Computed values

ordered Ge0.875Si0.125 (space group P3m1); GFN1-xTB (tight binding) (remark: doubtful: the gap is so narrow that the bands may be crossed or inverted); computed band gap 0.10 eV
Mn2PtNi9 (space group P4/mmm); MACE-MPA-0 (machine-learned potential); lowest optical phonon at the zone centre (negative if imaginary) 88.60 cm⁻¹
Sr3HfTi2O9 (space group Cmmm), +1% isotropic strain within the (001) plane; MACE-MPA-0 (machine-learned potential); energy relative to the unstrained cell 2.761 meV/atom; mean in-plane stress, positive in tension 3.341 GPa
PtCu2Al2 (space group R3m); DFT-PBE; computed band gap 0.00 eV
Cu2GeTe3 (copper germanium telluride) (space group Imm2), +2% isotropic strain within the (100) plane; DFT-PBEsol; longest distance from Ge to its first shell of neighbours 2.714 Å; strain normal to the (100) plane -1.890 %
HfWCrC3 (space group P3m1); DFT-PBE; density 11.79 g/cm³; mean distance to the nearest neighbour 2.164 Å; lattice constant a 3.145 Å; lattice constant c 7.405 Å; mean distance from the Cr site to its 6 nearest neighbours 2.128 Å
zinc blende mercury(II) selenide, +4.5% isotropic strain within the (001) plane; DFT-PBEsol; density 7.881 g/cm³; mean distance to the nearest neighbour 2.682 Å; shortest distance from Se to its first shell of neighbours 2.682 Å; longest distance from Se to its first shell of neighbours 2.682 Å; strain normal to the (001) plane -7.052 %; vs experimental value: unstrained HgSe (F-43m): density 8.25 g/cm³ (300 K)
Sr2ZrTiO6 (space group P4/mmm); LAK; computed smallest direct gap 2.714 eV
HfWO5 (space group Pmn21), uniaxial strain ∥ [001]: -1.5%; DFT-r2SCAN (remark: doubtful); hole mass (harmonic mean over directions) 1.287 m_e
CoNi3Si8 (space group C2/m), +1.5% biaxial (010) strain at constant perpendicular cell length; DFT-PBE; mean distance to the nearest neighbour 2.348 Å; shortest distance from Si to its first shell of neighbours 2.340 Å; longest distance from Si to its first shell of neighbours 2.737 Å
PtAg3Sn4 (space group P2/m); DFT (LDA); density of states within about 0.2 eV of the Fermi level 0.360 states/eV per atom
NaLaSn2O6 (space group Pmm2); PBE+D3(BJ) (remark: doubtful: it includes the strain energy of another functional's geometry); formation energy -2.16 eV/atom